Crystal  Symmetry  System  Method  Result
ordered SnPbSTe₀.₅Se₀.₅  Pm  uniaxial ε_[100] = +2.4%, ε_⊥ = 0  rVV10  calculated min. direct gap 0.776 eV
BaYAu₂ intermetallic  P4/mmm  -  PET-OMat-S (machine-learned potential)  formation energy from the elements -0.76 eV/atom